DFT (PBEsol) run on In2GaBAs4 (Pmm2), N substituting for As (next to 2 B), 1 in 16 finished: substitution energy E_sub = -0.2 eV